When a titanium-on-aluminum substitution (Ti_Al) in orthorhombic yttrium orthoaluminate (sublattice concentration 1/8) is calculated with HSE06, the unit cell dimension a is 5.389 Å, the unit-cell edge length b is 7.381 Å, the lattice parameter c is 5.191 Å, the doped-site bond distance d_avg, averaged over the 6 nearest neighbours is 2.007 Å and the volumetric strain based on volume per atom is 1.938 %.
We ran PBEsol on Ag2FeGeSe4 (No. 6) (remark: doubtful: it relaxed to a cell whose proportions differ from the given one's by over 8%) and found that its maximum spin magnetic moment on a single atom is 3.006 μB.
We ran LAK on HfSn2GeO8 (001) (No. 71) (film thickness 10.0 Å) and found that its VBM depth below vacuum is 7.23 eV.
We ran TM on the (10-11) surface of CaSn2Bi2 (R-3m) (11.6 Å film) (remark: doubtful: it includes the strain energy of another functional's geometry) and found that its surface energy per unit area is 0.81 J/m².